- YHf2N3 (space group #164): DFT-PBEsol G-modulus 170 GPa, Young's modulus (Y) 413 GPa
- La2NiSnO6 (space group #14): r2SCAN+U G-modulus 69 GPa, Young's modulus (Y) 181 GPa
- Zr2TiVN4 (space group #166), (01-15) surface: DFT (r2SCAN) vacuum work function 2.76 eV
- AlZr3Ti5WO20 (space group #1): DFT (r2SCAN) theoretical density 5.48 g cm⁻³, formation energy ΔE_cp relative to the most competing phases 26 meV per atom, cohesive energy (E_coh) 6.93 eV/atom
- FeIr2Be (space group #225), neutral Fe-site vacancy: DFT (r2SCAN) total magnetic moment difference (cell with one vacancy minus perfect cell) -6.53 Bohr magnetons
- RaNbO3 (space group #194), (10-10) surface: r2SCAN+rVV10 γ_surf 1.45 J/m²
- ThNi (space group #63), (101) surface: DFT (r2SCAN) vacuum work function 3.00 eV
- UCo15Ga16 (space group #225): DFT (r2SCAN) (remark: the magnetic order is undecided) largest site-resolved magnetic moment 1.63 Bohr magnetons, magnetization 0.26 T, Fermi-level spin polarization magnitude 28 %
- Sr2HfSiO6 (space group #225): DFT (r2SCAN) static k value 21.2
- GeP2N4 (space group #33), Si atom occupying a P lattice site: r2SCAN+rVV10, against HSE06's band edges acceptor transition level of the dopant relative to the valence-band maximum 0.67 eV, depth ΔE of the deepest defect level from the closer of E_c and E_v 0.67 eV
- ZrSiSb (space group #129): DFT (r2SCAN) theoretical density 6.55 g cm⁻³, cohesive energy (E_coh) 4.93 eV/atom, D(E_F) 0.33 per eV per atom
- AcPdTl (space group #194): DFT (r2SCAN) E_f -0.64 eV/atom
- NdThGeTaO8 (space group #5): DFT (r2SCAN) (remark: 4f moments left out) net spin moment 0.00 μB/atom
- Ba7Ga2Bi (space group #36), (001) surface: RPBE (remark: relaxed again to a volume 9% larger than its try's) RPBE-calculated nitrogen adsorption energy ΔE_N* -1.26 eV
- Nb2Ag2Hg7Pb5S4 (space group #156): DFT (r2SCAN) atomic volume 24.0 Å³ per atom
- Rb2CoWTe2O12 (space group #12): r2SCAN+U atomic volume 13.9 Å³ per atom
- wurtzite AlSb, interstitial H: the study of a defect (r2SCAN, against HSE06's band edges) formation energy of the defect with the Fermi level at mid-gap, under growth conditions that favour it 1.70 eV
- CuSn2Sb3 (space group #9): r2SCAN+rVV10 theoretical density 5.90 g cm⁻³, formation energy ΔE_cp relative to the most competing phases 39 meV per atom, cohesive energy (E_coh) 3.21 eV/atom, D(E_F) 0.05 per eV per atom
- Na3LiZr2O6 (space group C2/m): DFT (r2SCAN) theoretical density 4.12 g cm⁻³, formation energy ΔE_cp relative to the most competing phases 5 meV per atom, cohesive energy (E_coh) 5.61 eV/atom
- K2Y4C6Te5 (space group #164): r2SCAN+rVV10, with faces that a learned potential relaxed and DFT didn't energy of formation of a 5 nm nanocrystal based on surface slabs optimised with an ML potential instead of DFT -0.815 eV/atom
- Ba3Sr(O2)4 (space group P2/c): r2SCAN+rVV10 G-modulus 41 GPa, Young's modulus (Y) 105 GPa
- Y2Ni2O7 (space group #227): r2SCAN+U G-modulus 117 GPa, Young's modulus (Y) 295 GPa
- Ca2Mn2N3 (space group #12), neutral N-site vacancy, nitrogen-rich environment: DFT (r2SCAN) ΔE_f 2.13 eV
- LiMg2AlTeSe3 (space group #164): r2SCAN+rVV10 elongation ratio of the Wulff shape 1, ECS flatness 4.25, relative area of the most exposed facet family in the Wulff construction 68 %, Wulff-shape surface energy Σγ_hkl A_hkl/ΣA_hkl 0.25 J/m², ΔE_f (5 nm particle) -1.142 eV/atom, sphericity of the Wulff shape 0.63